Computed values

Calculations on orthorhombic Co2Pt3Rh3 (Pmmm) with r2SCAN meta-GGA yield a ηQ(Co) of 0.17.
Calculations on orthorhombic F6HgPb2 (Immm) with r2SCAN meta-GGA yield a ηQ(Pb) of 0.05, a zz component of the Hg electric-field-gradient tensor in its principal axis system of 5.67 ×10²¹ V/m², a ηQ(Hg) of 0.84, an absolute value of eQV_zz/h at the mercury nucleus of 53.0 MHz and a highest zero-field quadrupole resonance frequency of the Hg nuclei of 29.5 MHz.
With r²SCAN+rVV10, we obtain for the 119Sn Mössbauer spectrum of orthorhombic GeSe3Sn2 (Immm) a ηQ(Sn) of 0.13.
Calculations on tetragonal CoIr4Rh4 (I4/mmm) with r2SCAN meta-GGA yield a ηQ(Rh) of 0.49.
Calculations on monoclinic Pd2PtZn8 (C2/m) with r2SCAN meta-GGA yield a ηQ(Pd) of 0.22, a zz component of the Pt electric-field-gradient tensor in its principal axis system of -7.08 ×10²¹ V/m² and a ηQ(Pt) of 0.10.
With r2SCAN meta-GGA, we obtain for tetragonal NiPtScZn (I-4m2) a ηQ(Pt) of 0.00.
Calculations on Nb2NiAu (P4/mmm) with r2SCAN meta-GGA yield a ηQ(Nb) of 0.44.
Calculations on tetragonal Pt4VZn3 (P4/mmm) with r2SCAN meta-GGA yield a ηQ(V) of 0.08.
Calculations on tetragonal Au2Pd6Zr (P4_2/mnm) with r2SCAN meta-GGA yield a ηQ(Zr) of 0.25, a zz component of the Au electric-field-gradient tensor in its principal axis system of -11.0 ×10²¹ V/m² and a ηQ(Au) of 0.01.
With r2SCAN meta-GGA, we obtain for tetragonal Ga2La5Zn (I4/mcm) a ηQ(Zn) of 0.00.
Calculations on orthorhombic CoIrLa2 (Amm2) with r2SCAN meta-GGA yield a ηQ(Co) of 0.78, a zz component of the Ir electric-field-gradient tensor in its principal axis system of 20.4 ×10²¹ V/m² and a ηQ(Ir) of 0.89.
Calculations on orthorhombic Fe2IrPt5 (Pbam) with r2SCAN meta-GGA yield a ηQ(Fe) of 0.78, a zz component of the Ir electric-field-gradient tensor in its principal axis system of -5.84 ×10²¹ V/m², a ηQ(Ir) of 0.20, an absolute value of eQV_zz/h at the iridium nucleus of 115 MHz and a highest zero-field quadrupole resonance frequency of the Ir nuclei of 58.0 MHz.